LaAlO3 in Imma by DD-r2SCANH -> computed Eg (direct) 6.125 eV [lab value: LaAlO3 (perovskite, R-3c): band gap 5.6 eV]